Compound & Symmetry & System & Theory & Remark & Surface energy [J/m2] & measured \\
\hline
CoS2 & Pa-3 & (110) surface & r2SCAN+rVV10 & - & 1.17 & - \\
BaY$_2$Bi$_2$O (barium yttrium bismuth oxide) & P4/mmm & (001) facet & r2SCAN+rVV10 & - & 0.60 & - \\
intermetallic NbWFe$_4$ & P6$_3$mc & (10$\bar{1}$3) facet & r²SCAN & - & 2.80 & - \\
β-SrBr2 & Fm-3m & (111) surface & r²SCAN & - & 0.18 & - \\
intermetallic Fe$_7$Al & C2/m & (001) facet & r²SCAN & - & 2.49 & - \\
NiPd2Zn & Fm-3m & (102) surface & r²SCAN & - & 1.70 & - \\
Cs$_2$Sn$_2$Se$_3$ (cesium tin selenide) & P2$_1$3 & (111) facet & r²SCAN & - & 0.14 & - \\
Lu2 Re1 Ru9 Sn5 Ta3 & I$\bar{4}$m2 & (001) facet & r²SCAN & - & 2.11 & - \\
Ba1 Ge1 Ir1 O6 & P$\bar{3}$1c & (10$\bar{1}$2) facet & r²SCAN & - & 0.65 & - \\
Pa$_2$ZnSi$_2$ (protactinium zinc silicide) & P4/mbm & (210) facet & r²SCAN & - & 1.46 & - \\
MnFeSi$_2$ (manganese iron silicide) & P2$_1$ & (201) facet & r²SCAN & - & 1.98 & - \\
Sc$_3$HfH$_8$ (scandium hafnium hydride) & R$\bar{3}$m & (0001) facet & r²SCAN & - & 0.98 & - \\
cubic BAs & F-43m & (210) surface & r2SCAN+rVV10 & may be polar & 2.05 & - \\
wurtzite CdO & P6$_3$mc & (21$\bar{3}$0) facet & r²SCAN & - & 0.95 & CdO (Fm-3m): mean surface energy = 0.5 J/m² (rough surface enthalpy from heat of dissolution of powder, heat of solution calorimetry) \\
ordered Rb$_{0.5}$Li$_{0.5}$NO$_3$ & I$\bar{4}$2d & (001) facet & r²SCAN & - & 0.19 & - \\
Mn6Si2B & P-62m & (20-21) surface & r²SCAN & - & 1.95 & - \\
Nb2V4O9 & P1 & (2-12) surface & r²SCAN & - & 1.44 & - \\
Cs2Se2O7 & P1 & (10-1) surface & r²SCAN & - & 0.16 & - \\
Ti2MoFe6 & I41/amd & (102) surface & r²SCAN & - & 2.73 & - \\
LaCrCoSi2 & P4/nmm & (001) surface & GGA-PBEsol & - & 1.59 & - \\
Cl1 F5 & I4 & (110) facet & r²SCAN & - & 0.03 & - \\
N2 Se1 Th2 & P$\bar{3}$m1 & (01$\bar{1}$2) facet & r²SCAN & - & 1.02 & - \\
Bi3 Ir3 O14 Rh1 Zr1 & C2 & (010) facet & r²SCAN & - & 1.20 & - \\
BeV$_2$O$_6$ (beryllium vanadium oxide) & P3$_2$12 & (10$\bar{1}$0) facet & r²SCAN & - & 0.53 & - \\
Y$_2$ZrBi$_2$Se (yttrium zirconium bismuth selenide) & P6$_3$/mmc & (21$\bar{3}$0) facet & r²SCAN & - & 0.88 & - \\
Ti3W5Ru2 & P4/mmm & (111) surface & r²SCAN & - & 3.27 & - \\
WFe & P63/mmc & (20-21) surface & r²SCAN & - & 2.96 & - \\
Nb1 O5 P1 & P$\bar{4}$m2 & (001) facet & r²SCAN & - & 0.93 & - \\
intermetallic WCoBe & Imma & (121) facet & r²SCAN & - & 3.27 & - \\
ordered Ta$_{0.25}$Nb$_{0.75}$BeB & Pmm2 & (100) facet & r²SCAN & - & 3.90 & - \\
ordered Sn$_{0.5}$Ge$_{0.5}$Te & Pm & (001) facet & r2SCAN+rVV10 & - & 0.35 & - \\
Ga2 Mn3 Ni6 Ru1 Sc6 & C2/m & (110) facet & r²SCAN & - & 1.84 & - \\